DFT results

HSE06 predicts that a two-dimensional (2D) nanosheet of SnSSe (remark: doubtful) has an electron affinity of 5.6 eV.